Computed values

Ca4Cu8PbGeAs6 [I-42m, tetragonal]
functional: r2SCAN+SOC
electronic density of states near the Fermi level (within about 0.4 eV): 0.264 states/eV per atom